{"formula": "trigonal Zn2HgMgTe4", "sg": "P3m1", "case": "neutral vacant Mg site, simulation box of 32 atoms", "xc": "DFT-r2SCAN", "avg. 1NN radial relaxation around the defect (+ outward, − inward) [Å]": -0.169, "largest displacement of a host atom [Å]": 0.173}
{"formula": "tetragonal IrMoV14", "sg": "P4/mmm", "case": "neutral Ir antisite on the vanadium site (site 2 of 5), simulation box of 32 atoms", "xc": "DFT-r2SCAN", "avg. 1NN radial relaxation around the defect (+ outward, − inward) [Å]": 0.018, "largest displacement of a host atom [Å]": 0.019}
{"formula": "tetragonal CuRu4Nb3", "sg": "I4/mmm", "case": "neutral vacant Nb site (8-fold site), simulation box of 32 atoms", "xc": "DFT-r2SCAN", "avg. 1NN radial relaxation around the defect (+ outward, − inward) [Å]": -0.033, "largest displacement of a host atom [Å]": 0.155}
{"formula": "tetragonal Al3Ru4Mo", "sg": "P4/mmm", "case": "neutral vacant Al site (site 1 of 3), simulation box of 32 atoms", "xc": "DFT-r2SCAN", "avg. 1NN radial relaxation around the defect (+ outward, − inward) [Å]": -0.027, "largest displacement of a host atom [Å]": 0.056}
{"formula": "tetragonal ZnMgO2", "sg": "P-4m2", "case": "neutral Zn antisite on the Mg site, simulation box of 32 atoms", "xc": "DFT-r2SCAN", "avg. 1NN radial relaxation around the defect (+ outward, − inward) [Å]": 0.013, "largest displacement of a host atom [Å]": 0.021}
{"formula": "triclinic Cd3Mg3Se4Te2", "sg": "P1", "case": "neutral vacant Te site (next to 2 Cd and 2 Mg), simulation box of 24 atoms", "xc": "DFT-r2SCAN", "avg. 1NN radial relaxation around the defect (+ outward, − inward) [Å]": -0.025, "largest displacement of a host atom [Å]": 1.135}
{"formula": "triclinic Zn7Pt4Ba3", "sg": "P-1", "case": "neutral Zn antisite on the Pt site (7-fold site), simulation box of 28 atoms", "xc": "DFT-r2SCAN", "avg. 1NN radial relaxation around the defect (+ outward, − inward) [Å]": 0.010, "largest displacement of a host atom [Å]": 0.053}
{"formula": "Li10N3Br", "sg": "P-6m2", "case": "neutral Li vacancy (12-fold site), 28-atom cell", "xc": "DFT-HSE06", "avg. 1NN radial relaxation around the defect (+ outward, − inward) [Å]": 0.055, "largest displacement of a host atom [Å]": 0.248}
{"formula": "TiNiSi4", "sg": "C2/m", "case": "neutral Ni-on-Si antisite (next to 3 Si and 4 Ti), 36-atom cell", "xc": "DFT-r2SCAN", "avg. 1NN radial relaxation around the defect (+ outward, − inward) [Å]": -0.047, "largest displacement of a host atom [Å]": 0.121}
{"formula": "tetragonal CaLa2CBi", "sg": "P4/mmm", "case": "neutral vacant C site, simulation box of 30 atoms", "xc": "DFT-r2SCAN", "avg. 1NN radial relaxation around the defect (+ outward, − inward) [Å]": 0.085, "largest displacement of a host atom [Å]": 0.100}
{"formula": "trigonal Zn3ZrY2", "sg": "P-3m1", "case": "neutral Zr antisite on the Zn site (8-fold site), simulation box of 36 atoms", "xc": "DFT-r2SCAN", "avg. 1NN radial relaxation around the defect (+ outward, − inward) [Å]": 0.075, "largest displacement of a host atom [Å]": 0.205}
{"formula": "rhombohedral AgPtF6", "sg": "R-3", "case": "neutral Pt antisite on the Ag site, simulation box of 32 atoms", "xc": "DFT-r2SCAN", "avg. 1NN radial relaxation around the defect (+ outward, − inward) [Å]": -0.201, "largest displacement of a host atom [Å]": 0.221}
{"formula": "trigonal TaHfSe4", "sg": "P-3m1", "case": "neutral Ta antisite on the Hf site, simulation box of 36 atoms", "xc": "r2SCAN+D3(BJ)", "avg. 1NN radial relaxation around the defect (+ outward, − inward) [Å]": -0.035, "largest displacement of a host atom [Å]": 0.040}
{"formula": "rhombohedral SnGe5Si8", "sg": "R3m", "case": "neutral Sn antisite on the Ge site (site 1 of 5), simulation box of 42 atoms", "xc": "DFT-r2SCAN", "avg. 1NN radial relaxation around the defect (+ outward, − inward) [Å]": 0.136, "largest displacement of a host atom [Å]": 0.137}
{"formula": "rhombohedral Sn2Ge3Se2Te3", "sg": "R3m", "case": "neutral Se antisite on the Te site (next to 3 Ge), simulation box of 40 atoms", "xc": "DFT-r2SCAN", "avg. 1NN radial relaxation around the defect (+ outward, − inward) [Å]": -0.106, "largest displacement of a host atom [Å]": 0.171}
{"formula": "tetragonal Sc2Ca2Sb2P", "sg": "I4/mmm", "case": "neutral vacant Sc site, simulation box of 35 atoms", "xc": "DFT-r2SCAN", "avg. 1NN radial relaxation around the defect (+ outward, − inward) [Å]": -0.298, "largest displacement of a host atom [Å]": 0.299}
{"formula": "tetragonal AuNi3La2As4", "sg": "P-4m2", "case": "neutral Ni antisite on the Au site, simulation box of 40 atoms", "xc": "DFT-r2SCAN", "avg. 1NN radial relaxation around the defect (+ outward, − inward) [Å]": -0.170, "largest displacement of a host atom [Å]": 0.170}
{"formula": "triclinic VFeP2O8F2", "sg": "P-1", "case": "neutral vacant F site, simulation box of 28 atoms", "xc": "DFT-r2SCAN", "avg. 1NN radial relaxation around the defect (+ outward, − inward) [Å]": 0.260, "largest displacement of a host atom [Å]": 0.275}
{"formula": "triclinic Al2InPd8", "sg": "P-1", "case": "neutral vacant Pd site (next to 1 Al, 2 In and 9 Pd), simulation box of 33 atoms", "xc": "DFT-r2SCAN", "avg. 1NN radial relaxation around the defect (+ outward, − inward) [Å]": -0.037, "largest displacement of a host atom [Å]": 0.184}
{"formula": "rhombohedral ZrLa6O12", "sg": "R-3", "case": "neutral vacant O site (next to 4 La), simulation box of 38 atoms", "xc": "DFT-r2SCAN", "avg. 1NN radial relaxation around the defect (+ outward, − inward) [Å]": 0.173, "largest displacement of a host atom [Å]": 0.248}
{"formula": "trigonal BiInAuNi3", "sg": "P3m1", "case": "neutral vacant Ni site (next to 3 Au, 3 Bi, 2 In and 6 Ni), simulation box of 36 atoms", "xc": "DFT-r2SCAN", "avg. 1NN radial relaxation around the defect (+ outward, − inward) [Å]": 0.020, "largest displacement of a host atom [Å]": 0.267}
{"formula": "Y8Sn5Bi", "sg": "I-4", "case": "neutral Y-on-Sn antisite (site 2 of 2), 28-atom cell", "xc": "DFT-r2SCAN", "avg. 1NN radial relaxation around the defect (+ outward, − inward) [Å]": 0.105, "largest displacement of a host atom [Å]": 0.683}
{"formula": "cubic Ti8Sr7BaO24", "sg": "Pm-3m", "case": "neutral vacant O site (site 2 of 2), simulation box of 40 atoms", "xc": "DFT-r2SCAN", "avg. 1NN radial relaxation around the defect (+ outward, − inward) [Å]": 0.083, "largest displacement of a host atom [Å]": 0.146}
{"formula": "Pd2Te3", "sg": "R-3m", "case": "neutral Te vacancy (6-fold site), 35-atom cell", "xc": "DFT-r2SCAN", "avg. 1NN radial relaxation around the defect (+ outward, − inward) [Å]": -0.029, "largest displacement of a host atom [Å]": 0.145}